Calculated properties

Within GGA-PBEsol, the (110) tetragonal SnS2 surface [I-42d, tetragonal] (8.1 Å thick film) is found to have an E_vac − E_VBM of 6.5 eV. In experiments on SnS2 (P-3m1), the ionisation energy is 6.44 eV (single crystal, 300 K, slight surface contamination, possible band bending, XPS). Within GGA-PBEsol, a neutral magnesium vacancy defect (Vac_Mg) (next to 9 Mg and 3 Ni) in hexagonal Mg5Ni [P-62m, hexagonal] (36 atoms per supercell) is found to have a mean density of states in a window of roughly ±0.4 eV centred on EF of 0.478 states/eV per atom. Nb8Pb [I4/mmm] was studied in r²SCAN, where its mean atomic volume equals 19 Å^3/atom. the (100) tetragonal Sr2CoTcO6 surface [I4/m, tetragonal] (10.9 Å thick film) was studied in HSE (remark: not the ground state; doubtful: it includes the strain energy of another functional's geometry), where its E_surf equals 0.6 J m⁻². A neutral tin vacancy defect (Vac_Sn) in orthorhombic La3Zn2Sn2 [Immm, orthorhombic] (35-site supercell, all Δμ = 0 relative to the elemental phases) was studied in PET-OMat-S (machine-learned potential), where its formation energy equals 2.7 eV. A substitutional nickel impurity at the palladium site (Ni_Pd) (site 2 of 3) in monoclinic Hf4RhPd3 [Pm, monoclinic] (site fraction 1/12) was studied in r²SCAN, where its ΔE_sub equals 0.5 eV. Within r²SCAN, neutral antisite magnesium on the aluminum sublattice (Mg_Al) in orthorhombic MgY3Pd2CuAl2 [Amm2, orthorhombic] (36 atoms per supercell) is found to have a mean density of states in a window of roughly ±0.4 eV centred on EF of 0.593 states/eV per atom. A substitutional cadmium impurity at the copper site (Cd_Cu) (site 2 of 3) in tetragonal CoNi3Cu4 [P4mm, tetragonal] (site fraction 1/16) was studied in r²SCAN, where its ΔE_sub equals 0.6 eV. Within HSE, a neutral arsenic vacancy defect (Vac_As) (site 2 of 2) in monoclinic TaNbAsP [Pc, monoclinic] (32 atoms per supercell) is found to have a theoretical energy separation between the highest filled and lowest empty states of 0.000 eV. Hf2NiAsP [P63/mmc] was studied in r²SCAN, where its unit-cell parameter a equals 3.766 Å, its lattice parameter c equals 13.22 Å, its calculated density equals 10.66 g/cm3, its mean nearest-neighbour distance equals 2.471 Å and its closest atom–atom distance equals 2.175 Å. Within GGA-PBEsol, the (11-20) surface of Rh2Co4Pt [R3m] (3.9 Å film) is found to have a mean nearest-neighbour distance of 2.372 Å, a vertical distance between the film's topmost and bottommost nuclei of 2.740 Å and a closest atom–atom distance of 2.204 Å. Within rev-vdW-DF2, a substitutional aluminum impurity at the tin site (Al_Sn) in trigonal HfSnTe4 [P3m1, trigonal] (site fraction 1/4) is found to have a ΔE_sub of -0.7 eV. orthorhombic ZrTa3Ga2 [Fmm2, orthorhombic] was studied in HISS, where its theoretical bandgap equals 0.0 eV. A substitutional zinc impurity at the gold site (Zn_Au) in tetragonal BaMg2AuSi [I4mm, tetragonal] (site fraction 1/5) was studied in GGA-PBEsol, where its mean density of states in a window of roughly ±0.4 eV centred on EF equals 0.424 states/eV per atom. Within PET-OMat-S (machine-learned potential), Sb substituting for Sn in L12 Pt3Sn [Pm-3m] (1 in 8) is found to have a ΔE_sub of 0.9 eV. Within r²SCAN, the (110) tetragonal Zr4AuIn3 surface [P4/mmm, tetragonal] (8.8 Å thick film) is found to have a mean density of states in a window of roughly ±0.2 eV centred on EF of 0.958 states/eV per atom. the (010) orthorhombic Bi2S2Se surface [Immm, orthorhombic] (13.8 Å thick film) was studied in HSE, where its mean nearest-neighbour distance equals 2.710 Å, its vertical distance between the film's topmost and bottommost nuclei equals 11.04 Å and its closest atom–atom distance equals 2.598 Å. monoclinic Ca5MgS6 [C2/m, monoclinic] was studied in HSE, where its unit-cell parameter a equals 6.885 Å, its cell length b equals 11.93 Å, its lattice parameter c equals 6.882 Å, its calculated density equals 2.599 g/cm3, its mean nearest-neighbour distance equals 2.756 Å and its β (conventional cell) equals 109.5 degrees. The (110) surface of SiSn [I213] (10.1 Å film, hydrogen-capped) was studied in DFT-LDA, where its E_vac − E_CBM equals 4.4 eV. Within PBEsol+SOC, a substitutional arsenic impurity at the indium site (As_In) in α′-Ag3In (site fraction 1/8) is found to have a mean density of states in a window of roughly ±0.4 eV centred on EF of 0.330 states/eV per atom. Within GGA-PBEsol, the (110) tetragonal Mn2FeAl3 surface [P4/mmm, tetragonal] (8.0 Å thick film) is found to have an E_surf of 2.2 J m⁻². A substitutional sulfur impurity at the phosphorus site (S_P) in monoclinic W3P [C2, monoclinic] (site fraction 1/8) was studied in HSE, where its ΔE_sub equals 1.7 eV. The (11-20) surface of Zr4CSb2As [P-3m1] (7.2 Å film) was studied in HSE, where its theoretical bandgap equals 0.0 eV. Within r²SCAN+rVV10, monoclinic Ag3Sc2AlO6 [C2/m, monoclinic] (remark: doubtful) is found to have a hole eff. mass (directional harmonic avg.) of 2.127 m_e.